First-principles data

r2SCAN meta-GGA run on Ni2Fe3SnP6O24 (R3, #146), (0001)-oriented surface, top layer Fe (out of FeO3), then Ni, 3 O (out of FeO3) and 3 O and, on the other side, top layer Fe (out of FeO3), then 3 O (out of FeO3) and 3 O finished: mean surface energy γ = 0.84 J m-2, directionally averaged mean tensile surface stress f = -0.3 N/m
r2SCAN meta-GGA run on VSrOSe2 (C2/m, #12), (001)-oriented surface, top layer SrSe, then O and, on the other side, top layer Se, then V finished: mean surface energy γ = 0.45 J m-2, directionally averaged mean tensile surface stress f = 1.1 N/m
r2SCAN+rVV10 run on ordered Mg0.5Zn0.5Te0.5Se0.5 (R3m, #160), (10-14)-oriented surface, top layer Zn, then TeSe and, on the other side, top layer Mg, then TeSe finished: mean surface energy γ = 0.65 J m-2, energy of occupied surface states above the valence band maximum = 0.48 eV, directionally averaged mean tensile surface stress f = 0.5 N/m
r2SCAN meta-GGA run on intermetallic TiRhIrZn (F-43m, #216), (100)-oriented surface, top layer RhIr, then TiZn and, on the other side, top layer TiZn, then RhIr finished: mean surface energy γ = 2.84 J m-2, directionally averaged mean tensile surface stress f = 2.6 N/m
r2SCAN meta-GGA run on Ti5GeSb2 (I4/mcm, #140), (110)-oriented surface, top layer 2 Ti, then Sb and, on the other side, top layer Ti2Sb2, then 2 Ti finished: mean surface energy γ = 1.70 J m-2, directionally averaged mean tensile surface stress f = 1.9 N/m
r2SCAN meta-GGA run on palladium silver phosphide (Pd5AgP) (P4/mmm, #123), (001)-oriented surface, top layer PdAg, then 2 Pd and, on the other side, top layer 2 Pd, then P finished: mean surface energy γ = 1.34 J m-2, directionally averaged mean tensile surface stress f = 1.7 N/m
r2SCAN meta-GGA run on LuCu2O4 (C2/c), (111) surface, ending in O over LuO and, on the other side, ending in O over Cu finished: mean surface energy γ = 1.40 J m-2, energy of occupied surface states above the valence band maximum = 0.16 eV, directionally averaged mean tensile surface stress f = 1.1 N/m
r2SCAN meta-GGA run on TiVN2 (P4/mmm), (001) surface, ending in VN over TiN and, on the other side, ending in TiN over VN finished: mean surface energy γ = 1.48 J m-2, directionally averaged mean tensile surface stress f = 4.4 N/m
r2SCAN meta-GGA run on hafnium tin oxide (Hf3SnO8) (P2, #3), (001)-oriented surface, top layer 2 O, then 2 Hf and, on the other side, top layer 2 O, then HfSn finished: mean surface energy γ = 1.74 J m-2, energy of occupied surface states above the valence band maximum = 0.71 eV, depth of empty surface states below the conduction band minimum = 0.45 eV, directionally averaged mean tensile surface stress f = 0.4 N/m
r2SCAN meta-GGA run on YAg2Zn3 (P6/mmm), (10-11) surface, ending in half a plane of Ag over Zn and, on the other side, ending in half a plane of Ag over YZn2 finished: mean surface energy γ = 1.27 J m-2, directionally averaged mean tensile surface stress f = 0.5 N/m
r2SCAN meta-GGA run on ZrCo4Zn (F-43m), (111) surface, ending in half a plane of Zn over Co and, on the other side, ending in half a plane of Zn over 3 Co finished: mean surface energy γ = 2.18 J m-2, directionally averaged mean tensile surface stress f = 1.5 N/m
r2SCAN meta-GGA run on Zr3Ni2PdAl3 (P-62m), (0001) surface, ending in Zr3Pd over Ni2Al3 and, on the other side, ending in Ni2Al3 over Zr3Pd finished: mean surface energy γ = 2.06 J m-2, directionally averaged mean tensile surface stress f = 2.3 N/m
r2SCAN+rVV10 run on barium antimonide (Ba3Sb4) (Fdd2, #43), (130)-oriented surface, top layer half a plane of Sb, then half a plane of Sb, 2.5 Ba (out of 3 Ba) and Sb and, on the other side, top layer 0.5 Ba (out of 3 Ba), then half a plane of Sb, half a plane of Sb and Sb finished: mean surface energy γ = 0.56 J m-2, energy of occupied surface states above the valence band maximum = 0.21 eV, depth of empty surface states below the conduction band minimum = 0.21 eV, directionally averaged mean tensile surface stress f = 0.4 N/m
r2SCAN meta-GGA run on intermetallic BaAu5 (P6/mmm, #191), (10-10)-oriented surface, top layer half a plane of Au, then 2 Au and, on the other side, top layer half a plane of Au, then BaAu finished: mean surface energy γ = 0.77 J m-2, directionally averaged mean tensile surface stress f = 0.8 N/m
r2SCAN meta-GGA run on intermetallic MgHfZrPd (P4mm, #99), (101)-oriented surface, top layer half a plane of Hf, then Pd and, on the other side, top layer half a plane of Hf, then Zr finished: mean surface energy γ = 1.77 J m-2, directionally averaged mean tensile surface stress f = 1.8 N/m
r2SCAN meta-GGA run on intermetallic Zr6ZnSn (Pm-3, #200), (110)-oriented surface, top layer half a plane of Zr, then ZnSn and, on the other side, top layer half a plane of Zr, then 2 Zr and 2 Zr finished: mean surface energy γ = 1.80 J m-2, directionally averaged mean tensile surface stress f = 1.2 N/m
r2SCAN meta-GGA run on strontium thioaluminate (SrAl2S4) (Fddd, #70), (010)-oriented surface, top layer S, then 2 Sr and, on the other side, top layer S, then Al finished: mean surface energy γ = 0.68 J m-2, energy of occupied surface states above the valence band maximum = 0.61 eV, depth of empty surface states below the conduction band minimum = 0.23 eV, directionally averaged mean tensile surface stress f = 0.1 N/m
r2SCAN meta-GGA run on silver mercury vanadium oxide (AgHgVO4) (C2, #5), (010)-oriented surface, top layer 2 O, then 2 O and 2 O and, on the other side, top layer 2 O, then Ag2HgV2 finished: mean surface energy γ = 0.45 J m-2, directionally averaged mean tensile surface stress f = 1.5 N/m
r2SCAN meta-GGA run on Cu2MgO4 (I41/a), (211) surface, ending in O over O and MgO and, on the other side, ending in Cu over O finished: mean surface energy γ = 1.27 J m-2, directionally averaged mean tensile surface stress f = 2.1 N/m
r2SCAN meta-GGA run on Ag2NiCr3Se8 (R-3m), (10-11) surface, ending in half a plane of Se over Ag and, on the other side, ending in half a plane of Se over Se finished: mean surface energy γ = 0.73 J m-2, directionally averaged mean tensile surface stress f = 0.6 N/m
r2SCAN meta-GGA run on Pr5GeSi2 (I4/mcm), (001) surface, ending in Ge over 2 Pr and, on the other side, ending in 2 Pr over PrSi2 finished: mean surface energy γ = 0.87 J m-2, directionally averaged mean tensile surface stress f = 0.2 N/m
r2SCAN meta-GGA run on intermetallic V5Mo2 (C2/m, #12), (100)-oriented surface, top layer V, then Mo, V and V and, on the other side, top layer Mo, then V and V finished: mean surface energy γ = 2.98 J m-2, directionally averaged mean tensile surface stress f = 2.4 N/m
r2SCAN meta-GGA run on scandium selenide (Sc3Se4) (Cmmm, #65), (010)-oriented surface, top layer ScSe2, then Sc2Se2 and, on the other side, top layer Sc2Se2, then ScSe2 finished: mean surface energy γ = 0.58 J m-2, directionally averaged mean tensile surface stress f = 1.1 N/m
r2SCAN meta-GGA run on silver(III) oxide (Ag2O3) (Fdd2, #43), (100)-oriented surface, top layer half a plane of O, then O and Ag finished: mean surface energy γ = 1.15 J m-2, directionally averaged mean tensile surface stress f = 0.4 N/m
r2SCAN meta-GGA run on YMgAg (P-62m), (10-10) surface, ending in Mg over Ag and, on the other side, ending in YMgAg over Mg finished: mean surface energy γ = 1.10 J m-2, directionally averaged mean tensile surface stress f = 0.5 N/m
r2SCAN meta-GGA run on Sc2AlSi2 (P4/mbm), (110) surface, ending in Sc over 2 Al and, on the other side, ending in Si over Sc2Si2 finished: mean surface energy γ = 1.46 J m-2, directionally averaged mean tensile surface stress f = 1.7 N/m
r2SCAN+rVV10 run on CuInSiTe4 (I-4), (001) surface, ending in Si over 2 Te and, on the other side, ending in 2 Te over CuIn finished: mean surface energy γ = 0.56 J m-2, energy of occupied surface states above the valence band maximum = 0.29 eV, depth of empty surface states below the conduction band minimum = 0.32 eV, directionally averaged mean tensile surface stress f = 0.8 N/m
r2SCAN meta-GGA run on Ca3Au3In (Pnma), (101) surface, ending in Ca over Au2In and, on the other side, ending in Ca over Ca and Ca finished: mean surface energy γ = 0.81 J m-2, directionally averaged mean tensile surface stress f = 0.8 N/m
r2SCAN meta-GGA run on intermetallic SrAuZn3 (I4mm, #107), (101)-oriented surface, top layer Sr, then Zn and Au and, on the other side, top layer Zn, then Zn and Au finished: mean surface energy γ = 0.91 J m-2, directionally averaged mean tensile surface stress f = 0.0 N/m
r2SCAN meta-GGA run on titanium boride (Ti5B6) (Cmmm, #65), (021)-oriented surface, top layer Ti, then Ti, Ti and B and, on the other side, top layer Ti, then Ti and B finished: mean surface energy γ = 3.83 J m-2, directionally averaged mean tensile surface stress f = 1.4 N/m
r2SCAN meta-GGA run on intermetallic MgRh3 (Imm2, #44), (010)-oriented surface, top layer 2 Rh, then MgRh and, on the other side, top layer MgRh, then 2 Rh finished: mean surface energy γ = 2.06 J m-2, directionally averaged mean tensile surface stress f = 2.9 N/m
r2SCAN meta-GGA run on uranium iron silicide (UFe2Si2) (I4/mmm, #139), (001)-oriented surface, top layer U, then Si and, on the other side, top layer Si, then 2 Fe finished: mean surface energy γ = 1.98 J m-2, directionally averaged mean tensile surface stress f = -1.3 N/m